Simulation summary

Pd2Al3 (space group P-3m1), free-standing 0.44 nm diameter [10-10] nanowire, 7 atoms per repeat, as Al4Pd3; r2SCAN (remark: partly reconstructed from the ideal cut; magnetic here, unlike the bulk, perhaps spuriously; another spin state competes); N(E$_{F}$) 0.313 states/(eV atom)
Au-Al compound AuAl$_{2}$ (space group Fm$\bar{3}$m), freestanding 1.1 nm (100) film, 7 atomic planes thick, aluminum outermost on each side; PBEsol + non-self-consistent spin-orbit coupling on rescaled r2SCAN geometries; N(E$_{F}$) 0.392 states/(eV atom)